Calculations on rhombohedral Sc₈ZrN₆ (space group R3̄) with DFT (PBEsol) yield a ΔE_f of -1.7 eV/atom.

With r2SCAN+D3(BJ), we obtain for rhombohedral CAl₄Br₆O (space group R3m) a ΔE_f of -0.9 eV/atom.

With HSE06 hybrid DFT, we obtain for cubic Ca₆Al₂O (space group Fm3̄m) a ΔE_f of -0.7 eV/atom.

With HSE06 hybrid DFT, we obtain for orthorhombic Ru₂Co₃Ag₃ (space group Pmm2) (remark: doubtful: it includes the strain energy of another functional's geometry) a ΔE_f of 0.3 eV/atom.